Cu diffusion along the coincidence interface between Rh (111) and the O-terminated (0001) face of α-quartz SiO2, 13:4 coincidence cell, rotation angle 13.9°, SiO2 strained by -1.5% and -1.5%
functional: RPBE
remark: the same calculation in r2SCAN missed its lab check; an idealized interface
E_m(Cu_Rh–V_Rh) along [-101]: 1.96 eV
E_m(Cu_Rh–V_Rh) along [1-21]: 1.96 eV
diffusion barrier of the Cu interstitial or interstitialcy along [-101]: 1.00 eV
diffusion barrier of the Cu interstitial or interstitialcy along [1-21]: 1.00 eV